Computed values

LiGdSn (space group P63mc) was studied in PBE+U, where its largest local magnetic moment (spin contribution) equals 7.000 Bohr magnetons.
Within DFT-PBE, the Sc-Mn-Co compound ScMnCo (space group Amm2, orthorhombic) is found to have a largest local magnetic moment (spin contribution) of 2.170 Bohr magnetons.
Within rVV10, C8H12Cl4N4O2V2 (space group P-1, triclinic) (at a pressure of 0.5 GPa) is found to have a largest local magnetic moment (spin contribution) of 0.673 Bohr magnetons.
Within DFT-r2SCAN, Rh2O3(II)-type iron sesquioxide (space group Pbcn, orthorhombic) (+1% [100] uniaxial strain) is found to have a largest local magnetic moment (spin contribution) of 4.177 Bohr magnetons, a strain energy of 0.519 meV per atom and a uniaxial stress (+ tensile, − compressive) of 1.901 GPa. In experiments on unstrained Fe2O3 (α, corundum, R-3c), the ordered moment is 5 μB (for Fe, approximate, neutron diffraction).
Pb2MnWO6 (space group Fm-3m) was studied in HSE12s, where its largest local magnetic moment (spin contribution) equals 4.598 Bohr magnetons.
Sc2NiAlO6 (space group R3) was studied in HSE12s, where its largest local magnetic moment (spin contribution) equals 1.413 Bohr magnetons.
Within DFT-PBEsol, PbMnC2O6 (space group R-3m, rhombohedral) is found to have a largest local magnetic moment (spin contribution) of 4.079 Bohr magnetons.
the rubidium iron fluoride RbFeF6 (space group R-3m, rhombohedral) (at the lattice parameters of RbRuF6) was studied in DFT-HSE06, where its largest local magnetic moment (spin contribution) equals 2.737 Bohr magnetons.